{"formula": "LaIrZn", "sg": "Pnma", "xc": "r2SCAN meta-GGA", "mean interband ε2 from 800 to 2500 nm": 37}
{"formula": "Ca4AgAuN", "sg": "Cmcm", "xc": "r2SCAN meta-GGA", "mean interband ε2 from 800 to 2500 nm": 20}
{"formula": "MgRuPtSn", "sg": "Pmmm", "xc": "r2SCAN meta-GGA", "mean interband ε2 from 800 to 2500 nm": 24}
{"formula": "Ba2AgAu4Ge3", "sg": "P-4m2", "xc": "r2SCAN meta-GGA", "mean interband ε2 from 800 to 2500 nm": 28}
{"formula": "Rh2PtCu", "sg": "I-4m2", "xc": "r2SCAN meta-GGA", "mean interband ε2 from 800 to 2500 nm": 83}
{"formula": "CaAuInAl", "sg": "C2/m", "xc": "r2SCAN meta-GGA", "mean interband ε2 from 800 to 2500 nm": 27}
{"formula": "ScPt7Si2", "sg": "I4/mmm", "xc": "r2SCAN meta-GGA", "mean interband ε2 from 800 to 2500 nm": 33}
{"formula": "Ni4PdPt4", "sg": "I4/mmm", "xc": "r2SCAN meta-GGA", "mean interband ε2 from 800 to 2500 nm": 48}